Calculations on the Ba-Au-Cu compound Ba2AuCu (#38) with DFT-r2SCAN yield an average DOS within approximately ±0.4 eV of the Fermi level of 0.703 states/eV per atom.
Calculations on a v_Pt^0 center (next to 7 Ag and 5 Pt) in Pt-Ag compound Pt7Ag5 (#10) (24-site supercell) with r²SCAN+SOC yield an average DOS within approximately ±0.4 eV of the Fermi level of 0.748 states/eV per atom.